compound & symmetry & case & functional & remark & result \\
\hline
InAl3P4 & P-43m & Be on Al's site, an ordered alloy & DFT (r2SCAN) & - & Bader charge of the Be atom (defect charge 0) 1.61 e; Bader charge of the Be atom (defect charge -1) 1.61 e \\
orthorhombic silicon carbodiimide nitride & Aea2 & beryllium substituting for silicon & DFT (r2SCAN) & this charge state isn't settled & Bader charge of the Be atom (defect charge +2) 1.75 e \\